DFT results

r2SCAN+rVV10 gives a NaCl-type SrO–BaO superlattice with (110) orientation (3:1 cation layers per repeat, no external stress) (remark: not checked against measurements) an energy relative to 0.75 rock-salt SrO + 0.25 rock-salt BaO of 52.6 meV per formula unit.